Hf3CoTe (P21/m)
functional: DFT (r2SCAN)
400–700 nm absorption cross section per volume of a sphere in water in the small-particle limit: 13 μm²/μm³
700–1350 nm absorption cross section per volume of a sphere in water in the small-particle limit: 4.9 μm²/μm³

AcTiAsO2 (Cmcm)
functional: DFT (r2SCAN)
400–700 nm absorption cross section per volume of a sphere in water in the small-particle limit: 8.3 μm²/μm³
700–1350 nm absorption cross section per volume of a sphere in water in the small-particle limit: 4.0 μm²/μm³